DFT results

compound; space group; case; theory; remark; binding energy (positive if they attract) (La_Hf(+1) + Y_Zr(0) → La_Hf–Y_Zr(+1)) [eV]
monoclinic ordered Hf₀.₅Zr₀.₅O₂; Pc; defect pair of a La substitutional on Hf and an Y substitutional on Zr, ordered alloy; DFT-r2SCAN; "the host may rearrange around La_Hf–Y_Zr(+1); the host may rearrange around La_Hf(+1)"; 0.14